DFT results

HSEsol gives 4H-germanium (0001) (13.3 Å film, hydrogen-capped) a valence band maximum below the vacuum level of 4.78 eV.
LDA predicts that neutral $\mathrm{Se_{Bi}}$ (site 6 of 6) in Bi$_3$Te$_2$Se [P3m1, no. 156] (36-atom cell, from the pure elements) (remark: doubtful: it includes the strain energy of another functional's geometry) has a ΔE$_f$ of -0.04 eV.
PBEsol predicts that InYAl$_2$N$_4$ (11-20) [P3m1, no. 156] (8.5 Å film) has an electron affinity (EA) of 3.14 eV.
LAK predicts that a sheet of ZrSn$_2$PtSe$_8$ [P2/m, no. 10] (1 layer) has an electron affinity (EA) of 5.31 eV.
HSE06@PBE gives a sheet of indium(II) sulfide [P6$_3$/mmc, no. 194] (2 layers) a calculated minimum direct band gap of 2.158 eV. When bulk InS (β, orthorhombic) is measured, the smallest direct gap is 2.58 eV.
MACE-MPA-0 (machine-learned potential) gives calcium pernitride [I4/mmm, no. 139] an enthalpy of formation of -0.58 eV/atom.
GFN1-xTB (tight binding) gives C$_3$Si$_7$ [Imm2, no. 44] (remark: doubtful: it relaxed to a cell whose proportions differ from the given one's by over 8%) a maximum zone-centre vibrational frequency of the computational cell of 709.0 cm-1.
r2SCAN gives Y$_2$Ni$_2$Ge (100) [Immm, no. 71] (6.1 Å film) a surface energy γ of 1.46 J m-2.
LDA predicts that MnPd$_4$Zn (010) [P2$_1$/m, no. 11] (6.2 Å film) (remark: not the ground state) has a DOS within ~0.2 eV of E$_F$ of 0.409 states/eV per atom and a largest atomic spin magnetic moment of 4.314 μB.
MEAM (force field) predicts that the (100) surface of B11 ZrAg [P4/nmm] (3.4 Å film) has a surface energy γ of 1.57 J m-2.
PBEsol gives yttrium oxide iodide [P4/nmm, no. 129] a calculated VBM–CBM gap of 3.33 eV.
PBEsol predicts that AlIn$_2$Ga$_3$Sb$_6$ [P31m, no. 157] (remark: doubtful: the k-mesh, or the interpolation on it, may be too coarse) has a Debye temperature Θ$_D$ from the average sound velocity of 217.9 K.
PET-OMat-S (machine-learned potential) gives CaCu5-type GdCo$_5$ an enthalpy of formation of -0.09 eV/atom.
r2SCAN+D3(BJ) predicts that a sheet of Ga$_4$SeS$_3$ [Cm, no. 8] (2 layers) (remark: doubtful) has an electron affinity (EA) of 3.74 eV.
LDA predicts that chalcopyrite copper gallium selenide (110) (3.9 Å film) has a surface energy γ of 0.48 J m-2.
HSE06@PBE gives a neutral As-on-P antisite in InGa2PAs2 [Imm2] (30-atom cell) a calculated largest energy gap near the Fermi level of 1.041 eV and a calculated HOMO-LUMO energy gap ΔE$_{HL}$ of 1.041 eV.
LDA gives Rh substituting for Ru in EuRu4P12 [Im-3] (1 in 8) a cell parameter a of 7.972 Å, an avg. dopant–NN distance (6 neighbors) of 2.343 Å and a per-atom volume change ΔV/V$_0$ of 0.058 %.
PET-OMat-S (machine-learned potential) predicts that neutral $\mathrm{H_{i}}$ in Ti$_2$CN [R-3m, no. 166] (28-atom cell, from the pure elements) has a ΔE$_f$ of 1.38 eV.
PET-MAD-S 1.6 (machine-learned potential) predicts that a sheet of Bi$_3$SbSe$_4$Te$_2$ has an enthalpy of formation of -0.30 eV/atom.
PBEsol predicts that the (11-20) surface of wurtzite BeTe [P63mc] (4.0 Å film) has an electron affinity (EA) of 3.11 eV.
PBE gives $\mathrm{Ni_{Al}}$ in GaAlP$_2$ [R3m, no. 160] (1 in 7) (remark: doubtful: the moment doesn't fit the electron count, so bands are partly filled on this k-mesh) a total magnetic moment per cell of 2.777 μB and a largest atomic spin magnetic moment of 1.085 μB.
r2SCAN gives CaMgSnPBr3 [Pmmm] a mean nearest-neighbour (NN) distance of calcium for a coordination number of 6 of 2.896 Å.
PBEsol predicts that TaVRu2 [P4/mmm] has a cell parameter a of 2.925 Å, a cell length c of 6.691 Å, a mass per unit volume of 12.59 g/cm^3, an average distance from each atom to its closest neighbor of 2.600 Å and a minimum nearest-neighbour distance of 2.535 Å.
LDA gives Ge2Al2Se5 [P-3m1] (remark: doubtful) a DOS within ~0.2 eV of E$_F$ of 0.034 states/eV per atom.